First-principles data

compound & method & remark & log10 of the desorption rate constant in s⁻¹ at 200 °C & log10 of the desorption rate constant in s⁻¹ at 300 °C & log10 of the desorption rate constant in s⁻¹ at 400 °C \\
\hline
MoCl5 adsorbed on Mo(111) & detailed balance with unit sticking on rev-vdW-DF2 & this method missed its lab check on binding energies; some starts fell apart, so it may be short-lived & -54.8 & -42.1 & -33.2 \\
CH2CHCCH adsorbed on Ru(10-15) & detailed balance with unit sticking on rev-vdW-DF2 & this method missed its lab check on binding energies & -25.5 & -17.8 & -12.4 \\